monoclinic hafnium(IV) oxide, (In$_{Hf}$–Cu$_{i}$) defect complex, minimum-energy configuration at every charge state by DFT-HSE06 (remark: the supercell may bias an open shell's anisotropy; not checked against measurements) => change in formation energy at a hydrostatic volume change of -1.5% (charge +1, Fermi level at the valence band top) 165 meV, change in formation energy at a hydrostatic volume change of +1.5% (charge +1, Fermi level at the valence band top) -176 meV, change in formation energy at -2% biaxial strain in the (001) plane (charge +1, Fermi level at the valence band top) 302 meV, change in formation energy at +2% biaxial strain in the (001) plane (charge +1, Fermi level at the valence band top) -318 meV, change in formation energy at -1% strain under uniaxial stress along [100] (charge +1, Fermi level at the valence band top) 68 meV, change in formation energy at +1% strain under uniaxial stress along [100] (charge +1, Fermi level at the valence band top) -72 meV